orthorhombic Cu3LiH4 (#62) was studied in HSE, where its calculated Eg (direct) equals 1.39 eV, its crystal density equals 4.75 g/cm³ and its energy above the convex hull of competing phases equals 39 meV per atom.
Within HSE, orthorhombic In3MgGeP5 (#20) is found to have a calculated Eg (direct) of 1.80 eV, a calculated band gap with SOC of 1.77 eV, a crystal density of 4.09 g/cm³ and an energy above the convex hull of competing phases of 12 meV per atom.
trigonal HfYN2Cl (#156) was studied in HSE, where its calculated Eg (direct) equals 3.33 eV.
Within HSE, hexagonal BaLiSb (#194) is found to have a calculated Eg (direct) of 1.45 eV.
Within HSE, cubic NiCsF3 (#221) is found to have a calculated Eg (direct) of 6.04 eV, a crystal density of 5.56 g/cm³ and an energy above the convex hull of competing phases of 73 meV per atom.
orthorhombic CuAsS2 (#62) was studied in HSE, where its calculated Eg (direct) equals 1.10 eV.
AgP2 (P21/c) was studied in r2SCAN+rVV10, where its calculated Eg (direct) equals 0.86 eV.
Within HSE, monoclinic MgLaP2 (#14) is found to have a calculated Eg (direct) of 0.97 eV.